First-principles data

At the r²SCAN+rVV10 level, Hf2TaTc (space group P4mm) shows a ΔHf of -0.23 eV/atom.